According to rVV10, AuPS₂ [No. 8] (+2.4% uniaxial strain along [001], other dimensions held) has a strain energy per atom of 2.664 meV/atom and a σ (uniaxial, tension positive) of 1.549 GPa.
At the PBEsol level, ScNbO4 [F-43m] shows a compression modulus of 77 GPa.
At the HSE06 level, cubic double perovskite Sr₂MnWO₆ shows a calculated band-gap energy of 2.1 eV.
According to PBEsol, Pb₃CdSe₄ [No. 12] (-0.75% biaxial strain in the (010) plane) has a mean atomic volume of 27 Å³/atom.
At the LDA level, KCdTlCl6 [P312] (remark: doubtful: it relaxed to a cell whose proportions differ from the given one's by over 8%) shows a mean atomic volume of 28 Å³/atom.
According to SevenNet-0 (machine-learned potential), ZrPt2Cu [I4/mmm] has a mean atomic volume of 16 Å³/atom.
According to PBEsol, NbCoSi [No. 216] has a harmonic average of the effective mass of holes over crystal directions of 0.545 m_e, a Hill shear modulus of 114.1 GPa, a Young's modulus (Voigt–Reuss–Hill average) of 289.7 GPa, an elastic constant C11 of 363.2 GPa and an elastic constant C12 of 132.9 GPa.
At the MS2 level, Pb2SrHf2O7 [I4/mmm] (remark: doubtful: it includes the strain energy of another functional's geometry) shows a formation energy from the elements of -2.7 eV atom⁻¹.